optB88-vdW//rev-vdW-DF2 gives CH₃CH₂CH₂C adsorbed on the Rh (100) facet (remark: the same calculation in rev-vdW-DF2 missed its lab check) an E_f (vs. CH₄(g), H₂(g)) of 1.87 eV.
rev-vdW-DF2 predicts that an ordered monolayer of the phosphonic acid C8H19O3P (R-PO(OH)2 → RPO3H* + ½ H2, R = octyl) on bare TiC(100) (3.06 molecules per nm², 2 per cell) (remark: this kind of calculation missed its lab check; such tilts were far too large) has a mean chain tilt from the substrate normal of 58 deg.
hybrid DFT (HSE06) predicts that an O vacancy with added NH near the interface of amorphous SiO2 on amorphous InGaZnO4 (1.3 Å into the amorphous InGaZnO4 from interface 1) (remark: one site in one model; one charge is only metastable; the glass itself may hold the carrier; the passivant doesn't stay bonded at the defect; the defect moves or rebonds away from this site; includes a wider rearrangement of the stack; an unsure charge correction; this method missed its lab check) has a thermodynamic charge-state transition energy (+5/+4) measured from the valence band top of amorphous InGaZnO₄ of 2.89 eV.
HISS predicts that C_O with added H near the a-Al₂O₃/a-InGaZnO₄ interface (a-InGaZnO₄ side of interface 2, d = 0.1 Å) (remark: one site in one model; its depth differs with its charge; not checked against measurements) has a H binding energy at fixed charge state q = 0 (free-atom reference, positive = bound) of 2.77 eV, a H binding energy at fixed charge state q = -1 (free-atom reference, positive = bound) of 4.05 eV and a binding energy of H relative to a free H atom (positive if bound), Fermi level at the CBM of amorphous InGaZnO₄ of 3.30 eV.
PBEsol ΔSCF on HSE06 geometries gives an O atom (bonded to 3 Al at 1.73 to 1.87 Å; 2.7 Å from the defect's centre; 5.7 Å into the amorphous Al2O3 from the interface) at an O vacancy (charge 0; 4.2 Å into the amorphous Al2O3 from the interface) in a stack of amorphous ZrO2 on amorphous Al2O3 (remark: atoms' shifts narrowly missed their lab check; one small model of the interface) a change in the same atom's O 1s binding energy on introducing the defect of -0.37 eV, an initial-state term of ΔE_B(O 1s) relative to the same atom in the defect-free model of -0.14 eV and a core-hole screening contribution to the O 1s shift with respect to the same atom in the absence of the defect of -0.23 eV.
PBEsol on HSE06 geometries gives a Mo_Al center in α-aluminum oxide (charge +1, spin 1, about C1 symmetry, nucleus: Mo with 6 O at 1.94 to 2.05 Å, part of the defect and with the most spin) (remark: not checked against measurements) a quadrupole coupling constant e²qQ/h of ⁹⁵Mo of -9.01 MHz.
rev-vdW-DF2 gives the reaction Zr(CH3NCH2)(N(CH3)2)* → Zr(N(CH3)2)* + CH3NCH2* on Al-terminated D023-ZrAl3(110) a Zr-N separation at the saddle point for the dissociating bond of 3.49 angstrom, a ν_imag of the transition state (magnitude, slab frozen) of 63 cm^-1, a net QTAIM charge on the adsorbate in the transition state of -0.58 e and a ZPE correction to the forward barrier of -0.03 eV.
LAK on r²SCAN geometries predicts that the 48 Zn atoms in non-crystalline Ga-Zn oxide of metal composition Ga:Zn = 1:2 (pristine structure from quench run 7) (remark: such values missed their lab check; a learned potential made the glass) has an all-site mean magnitude of C_Q (eQV_zz/h) for ⁶⁷Zn of 24.2 MHz and a mean absolute ⁶⁷Zn quadrupolar coupling constant C_Q over the 45 sites coordinated by 4 O atoms of 23.2 MHz.